Q: What does GGA-PBEsol give for a neutral O interstitial in InGa2Al3As6 in P1 (24-atom cell, from the pure elements)?
A: The energy of formation is -1.52 eV.

Task: estimate the PET-OMat-S (machine-learned potential) result for neutral aluminum on the phosphorus site (next to 3 Ga and 1 P) in ordered Ga0.5Al0.5P in R3m (supercell size: 28 atoms, reference: pure elements).
Answer: energy of formation 1.79 eV